Computed values

With r2SCAN, we obtain for Al3InSi2O10 in Pnn2 (on the lattice of Al3GaSi2O10) a static dielectric constant ε0 of 11. Calculations on Mn4Pd3Fe in P4/mmm with HSE06 yield a calculated energy gap of 0.0 eV. With PET-OMAD-S (machine-learned potential), we obtain for CaBiN in Pmmn a K0 of 53 GPa. Calculations on NiCo2GeSi2 in P4mm (on the lattice of RuCo2GeSi2) with r2SCAN yield a net magnetic moment μ of 0.3 μ_B/atom. When TaSe2 (P-3m1) is measured, the density is 8.569 g/cm³ (1T) and a = 3.477, c = 6.263 Å (1T). With r2SCAN+rVV10, we obtain for 1T-TaSe2 a density of 8.482 g/cm3, a mean nearest-neighbour distance of 2.593 Å, a cell parameter a of 3.486 Å, a unit-cell parameter c of 6.306 Å and a mean distance between the tantalum site and the 6 closest atoms of 2.593 Å. With r2SCAN, we obtain for MgCu4P2 in P42/mnm (remark: without LO-TO splitting) a highest optical phonon frequency at Γ of 368 1/cm. Calculations on InGa2BSb3P in Cm with PET-OMat-S (machine-learned potential) yield a lowest ω_opt(Γ) (< 0 if imaginary) of 29.64 1/cm. With MS0, we obtain for AgGaTe2 in R3m a near-Fermi-level density of states (DOS, window half-width ≈ 0.2 eV) of 0.223 states/eV per atom and an average band velocity magnitude at EF of 3.537 10⁵ m/s. With r2SCAN, we obtain for AgPt5 in C2/m (remark: without LO-TO splitting) a highest optical phonon frequency at Γ of 201 1/cm. With r2SCAN, we obtain for Ti2CoS3 in P6322 (remark: not the ground state) a density of 4.500 g/cm3, a mean nearest-neighbour distance of 2.489 Å, a cell parameter a of 5.998 Å, a unit-cell parameter c of 5.941 Å, an avg. distance from Ti to its 6 NNs of 2.493 Å and an avg. distance from Co to its 6 NNs of 2.487 Å. With r2SCAN, we obtain for NiCoAl in Cmcm a volume of 11 Å^3/atom. Calculations on thortveitite-type Y2Si2O7 with PBEsol (remark: without LO-TO splitting) yield a highest optical phonon frequency at Γ of 1057 1/cm. Calculations on Rb2AgRhF6 in Fm-3m with PBEsol (remark: doubtful) yield a static dielectric constant ε0 of 9. With LDA, we obtain for MgCaO2 in Pmmn a calculated lowest direct bandgap of 4.385 eV. With AM05, we obtain for CrAl in Pm-3m (remark: not the ground state) a net magnetic moment μ of 1.3 μ_B/atom. Calculations on InAlSb2 in P-4m2 (+1.6% biaxial strain in the (001) plane, other dimensions held) with DD-RSH-CAM (remark: doubtful: the k-mesh, or the interpolation on it, may be too coarse) yield a calculated energy gap of 0.8 eV.